With PBEsol, we obtain for migration of the Zr interstitial in corundum (Al₂O₃) (path: the lowest for long-range travel along one line, charge +2) (remark: a rival form or path lies close; not checked against measurements) a migration volume (positive if pressure raises the barrier) of 1.7 Å³, a biaxial strain sensitivity of the activation energy for migration, (001) plane, tension positive of -55 meV/%, a lower limit over orientations of the slope of hopping barrier versus tensile strain, uniaxial loading along [100] of -66 meV/% and a largest (most positive) strain coefficient of the migration energy among orientations, under uniaxial tension along [100] of 9 meV/%.
With r2SCAN+rVV10, we obtain for rock salt-type GaN:Y (33.3% of cations) (stress-free, one quasi-random Ga32Y16N48 cell) a volume per cation of 23.67 Å³.
With PBEsol, we obtain for oxygen-deficient La-doped rutile TiO₂ (2 Ti-site La and 1 O vacancy in 8 f.u.) (lowest arrangement found, (110) film clamped to the lattice of SnO2, space group P1, the ideal rutile cell's axes a ≤ b, single domain at 0 K and fixed strain) (remark: the same calculation in r2SCAN+rVV10 missed its lab check; the rutile cell is probably only metastable; the rutile cell is partly reconstructed; functionals disagree on how polar it is; for one orientation of the dopants; undoped rutile TiO2 comes out much too soft) a lowest principal value of the static dielectric constant κ of 15.1, an intermediate principal static dielectric constant of 21.3 and a largest eigenvalue of the static dielectric tensor of 23.3.
With r²SCAN, we obtain for monoclinic (P21/c) ZrO2 with Ge on 3.12% of the cation sites (stress-free, one quasi-random Zr31GeO64 cell) (remark: not checked against measurements) a smallest of the three pseudocubic lattice parameters of 5.148 Å, a middle pseudocubic lattice parameter of 5.194 Å and a largest pseudocubic lattice parameter of 5.351 Å.